Simulation summary

## Si dangling bond (backed by three O) near the interface of SiO2 on Si(001) under 1.5% biaxial tension, 3.6 Å into the amorphous SiO2 from interface 2, total charge 0, reaction: Si• + H2 → Si-H + H
LC-ωPBE results
remark: one path at one site in one model; the same calculation in HSE06 missed its lab check
IS energy referenced to the separated reactants, neutral dangling bond and gas-phase H2: 0.04 eV
ETS relative to neutral DB + H2(g): 0.56 eV
final-state energy, EFS, with the bare neutral dangling bond and H2 in the gas phase as the energy zero: 0.30 eV
ΔE of reaction, isolated reactants to isolated products: 0.27 eV

## Cl at the coincidence interface of Cu(111) with O-terminated α-quartz SiO2(0001), one solute atom per 0.66 nm², matched at 4:1 surface cells, rotated by 0°, SiO2 strained by 2.8% and 2.8%
DFT-PBEsol results
remark: the same calculation in r2SCAN missed its lab check; an idealized interface, with no sites tried inside the SiO2; the conductor would break within itself first; the bare oxygen-rich face may have a lower form
ΔW_sep per solute atom (Rice-Wang), solute on the Cu fracture surface, negative for embrittlement: -2.79 eV